First-principles data

According to PBEsol, a Zn substitutional on Cd (Zn_Cd) (site 2 of 3) in Cd5HgO6 (cadmium mercury oxide) in C2/m (substitution level 1/15) has a substitution energy of -0.19 eV. At the OFR2 level, Ir substituting for Pt in Mg6Rh2Pt in P-3m1 (1 in 4) (remark: doubtful: it includes the strain energy of another functional's geometry) shows a substitution energy of 1.02 eV. According to HSE06, a Sr substitutional on Ba (Sr_Ba) in BaTa4O6 (barium tantalum oxide) in P4/mmm (substitution level 1/4) (remark: doubtful: it includes the strain energy of another functional's geometry) has a substitution energy of 0.23 eV. According to rVV10, a Cl substitutional on S (Cl_S) (3-fold site) in LaCr6S8 (lanthanum chromium sulfide) in R-3 (substitution level 1/16) (remark: doubtful: it includes the strain energy of another functional's geometry) has a substitution energy of -0.11 eV. At the r²SCAN level, a Sn substitutional on Sb (Sn_Sb) in CuSbF6 in Fm-3m (substitution level 1/4) shows a substitution energy of -1.63 eV. According to vdW-DF2, a Sc substitutional on Sr (Sc_Sr) in layered perovskite RuSr2O4 in I4/mmm (substitution level 1/10) (remark: doubtful: it includes the strain energy of another functional's geometry) has a substitution energy of -0.37 eV. According to r²SCAN, a Pt substitutional on Ir (Pt_Ir) (next to 7 Ir and 5 Ti) in intermetallic TiIr2 in C2/m (substitution level 1/24) has a substitution energy of -0.27 eV. According to HSE06, an Al substitutional on Ga (Al_Ga) (site 1 of 3) in intermetallic La2Pd3InGa4 in C222 (substitution level 1/12) (remark: doubtful: it includes the strain energy of another functional's geometry) has a substitution energy of -0.14 eV. According to r²SCAN, an As substitutional on S (As_S) (site 4 of 4) in HgCd4S4Se in P1 (substitution level 1/16) has a substitution energy of 1.99 eV. According to PBEsol, a N substitutional on P (N_P) in IrPTe in Pbca (substitution level 1/8) has a substitution energy of 3.46 eV. At the r²SCAN level, a Hf substitutional on Y (Hf_Y) in intermetallic Y2PdGa in Fm-3m (substitution level 1/16) shows a substitution energy of 0.47 eV. At the PBEsol level, a P substitutional on C (P_C) (site 2 of 2) in Hf5Ga2C3 (hafnium gallium carbide) in C2/m (substitution level 1/9) shows a substitution energy of 0.57 eV. According to PBEsol, P substituting for Ge in SiGe in Pnnm (1 in 16) has a substitution energy of 0.37 eV. At the MACE-MPA-0 (machine-learned potential) level, a Sn substitutional on Ge (Sn_Ge) in Ag2BaGeSe4 in I222 (substitution level 1/4) shows a substitution energy of -0.11 eV. At the AM05 level, an As substitutional on Si (As_Si) in HfWSi (hafnium tungsten silicide) in Pnma (substitution level 1/8) (remark: doubtful: it includes the strain energy of another functional's geometry) shows a substitution energy of 0.70 eV. At the GAM level, a Zn substitutional on Mg (Zn_Mg) (14-fold site) in intermetallic Ca2Mg3Y in P4/mmm (substitution level 1/12) shows a substitution energy of -0.05 eV.